According to PBEsol ΔSCF on r2SCAN+rVV10 geometries, a surface Ir atom (bonded to 9 Ir, and to N of the adsorbate; 0.1 Å above the adsorbate-free surface's top heavy atom) beside intact adsorbed HNEtMe on clean Ir(111) (areal coverage of 0.98 per square nanometer) (remark: its lab check passed, but had no case like this) has an Ir 4f7/2 core-level binding energy relative to E_F (calibrated against one experimental peak) of 60.67 eV and a ΔBE(Ir 4f7/2) vs. the substrate peak of -0.14 eV.